Q: What does r²SCAN+rVV10 give for a Cl atom (bonded to Al; one of 3 alike) of intact adsorbed AlCl3 on Si(100)-(2×1), with one H on each dimer atom (coverage 0.85 per nm²)?
A: The Cl–Al bond length is 2.10 Å and the height relative to the topmost heavy atom of the surface before adsorption is 2.1 Å.

Task: estimate the r²SCAN on r²SCAN+rVV10 geometries result for the reaction B-N + NH3 → B-NH2 + H-N of one molecule with one B-N bond in amorphous sp²-bonded BN (at one 1.46 Å bond picked as typical, with the attacked B bonded to 3 N, and the leaving N to 3 B at angles of 106° and 128° to the bond) (remark: barely checked against measurements; the glass is a bond-switching model; other bonds change too; probably about 0.2 eV too low, to judge by coupled cluster on molecules; the highest of 2 saddles; the molecule is no longer intact at the start).
Answer: reaction barrier measured from the molecule's most stable state beside the bond 1.81 eV